Calculated properties

Q: What does HSE06 hybrid DFT give for Ru on Mo's site beside a vacancy of S in free-standing monolayer 2H-MoS2 (remark: such sites, shapes and spins missed their lab check)?
A: The shortest Ru–S interatomic distance at charge -1 is 2.29 angstrom and the net Bader charge of Ru in the -1 charge state is 0.43 e.